First-principles data

## ordered Hf$_{0.5}$Zr$_{0.5}$N [P4/mmm]
SevenNet-0 (machine-learned potential) results
lowest zone-center optical phonon frequency (negative if imaginary): -40.43 cm-1

## Ga$_6$N$_5$P [P3m1]
PET-OMat-S (machine-learned potential) results
lowest zone-center optical phonon frequency (negative if imaginary): 60.98 cm-1

## ZnCd$_2$S$_3$ [Imm2], at 1.5 GPa
PBE results
lowest zone-center optical phonon frequency (negative if imaginary): 49.94 cm-1

## MoWS$_2$Se$_2$ [P3m1]
PBE+D3(BJ) results
lowest zone-center optical phonon frequency (negative if imaginary): 31.21 cm-1

## TiVMoN3 [P3m1]
PET-OMAD-S (machine-learned potential) results
lowest zone-center optical phonon frequency (negative if imaginary): 127.8 cm-1

## Ca$_2$SbNbTe$_6$ [P$\bar{3}$m1]
PET-OMat-S (machine-learned potential) results
lowest zone-center optical phonon frequency (negative if imaginary): -106.2 cm-1

## LuLaMgO$_4$ [I4mm]
MACE-MPA-0 (machine-learned potential) results
lowest zone-center optical phonon frequency (negative if imaginary): -124.9 cm-1

## Cu$_3$CdO$_4$ [P3m1]
PET-OMat-S (machine-learned potential) results
lowest zone-center optical phonon frequency (negative if imaginary): 24.08 cm-1